Calculations on Mg3PCl3 (Pm-3m) with BEEF-vdW yield an average electron effective mass of 0.36 m0. With LDA, we obtain for AlGaSnI6 (R3) an average volume per atom of 36 Å3/atom. With HSE06, we obtain for Li2AuGa (F-43m) a calculated energy gap of 0.0 eV. With PET-OMAD-S (machine-learned potential), we obtain for SrMgCu2Zn2 (P-3m1) a B0 of 54 GPa. Calculations on YRhC2 (Amm2) (-1% [010] uniaxial strain) with r²SCAN yield a DOS near EF (about ±0.2 eV) of 0.180 states/eV per atom, an E_strained − E_unstrained of 0.892 meV/atom and a uniaxial tensile stress (negative in compression) of -2.142 GPa. With r²SCAN, we obtain for BaCaCdS3 (Cmcm) a lattice parameter a of 4.216 Å, a unit-cell parameter b of 13.94 Å, a c-axis lattice parameter of 10.64 Å, a theoretical density of 4.098 g cm⁻³ and an average distance from each atom to its closest neighbor of 2.685 Å. Calculations on BaAuO2 (P63/mmc) (+3.38% shear strain between [0001] and [11-20]) with PBEsol yield a lowest optical phonon frequency at Γ (imaginary shown as negative) of 27.33 cm-1. Calculations on Ba3OTe2 (P-3m1) with PBEsol (remark: without LO-TO splitting) yield a top zone-centre optical mode of 235 cm-1. Calculations on Cu2TiS3 (C2/m) with optB88-vdW (remark: doubtful: it includes the strain energy of another functional's geometry) yield a formation energy of -0.9 eV/atom. Calculations on ZrWN2 (P-6m2) with HSE06 yield a DOS near EF (about ±0.2 eV) of 0.314 states/eV per atom and a mean magnitude of the group velocity on the Fermi surface of 6.752 10⁵ m/s. Calculations on FrAu2CuSe2 (C2/m) with r²SCAN yield a shortest bond length from Fr to its first coordination sphere of 3.722 Å and a maximum first-shell Fr–neighbour separation r_max of 4.606 Å. Calculations on BeZn3Te4 (I-42m) with DD-r²SCANH+SOC yield a calculated energy gap of 2.7 eV. With MS-PBEl, we obtain for IrGe2 (P6/mmm) a DOS near EF (about ±0.2 eV) of 0.794 states/eV per atom and a relative energy E_rel (reference: Fm-3m structure) of 807.5 meV/atom. With MACE-MPA-0 (machine-learned potential), we obtain for NaLiCdO2 (P3m1) (+1.5% biaxial strain in the (11-20) plane) an E_strained − E_unstrained of 1.955 meV/atom and a mean in-plane stress σ∥ (positive = tensile) of 1.550 GPa. With PBEsol, we obtain for LiTaF6 (Fm-3m) an average volume per atom of 15 Å3/atom. Calculations on TaNb2VN4 (Pmm2) with WC yield a DOS near EF (about ±0.2 eV) of 0.104 states/eV per atom. With HSE06+D3(BJ), we obtain for TaPtS3Se (P3m1) (remark: without LO-TO splitting) a top zone-centre optical mode of 378 cm-1. Calculations on ordered Ga0.75Al0.25P0.25As0.75 (R3m) with GFN1-xTB (tight binding) yield an average volume per atom of 23 Å3/atom. Calculations on ordered Ga1.5Al0.5NSb (R3m) with SevenNet-0 (machine-learned potential) (remark: doubtful: it relaxed to a cell whose proportions differ from the given one's by over 8%) yield an average volume per atom of 18 Å3/atom. With PBEsol, we obtain for InAl2NAs2 (P3m1) a B0 of 83 GPa. Calculations on zirconium molybdate (C2/c) (-2.4% strain along [010], no Poisson relaxation) with PBEsol yield a lowest optical phonon frequency at Γ (imaginary shown as negative) of 57.19 cm-1, a mean high-frequency relative permittivity of 5.072 and an orientationally averaged refractive index in the long-wavelength limit of 2.252. Calculations on KTlS5 (Cm) (lattice parameters set to RbTlS5 values) with PBEsol yield a calculated energy gap of 1.2 eV. Calculations on D022 VPd3 (I4/mmm) with SevenNet-l3i5 (machine-learned potential) yield a lowest optical phonon frequency at Γ (imaginary shown as negative) of 116.7 cm-1. With r²SCAN, we obtain for zinc blende aluminum antimonide (biaxial ε∥ = +0.75%, (110) plane) a theoretical density of 4.147 g cm⁻³, an average distance from each atom to its closest neighbor of 2.680 Å, a shortest bond length from Sb to its first coordination sphere of 2.680 Å, a maximum first-shell Sb–neighbour separation r_max of 2.689 Å and a strain perpendicular to the (110) plane of -0.433 %. In experiments on unstrained AlSb (zincblende, F-43m), the density is 4.25 g/cm³.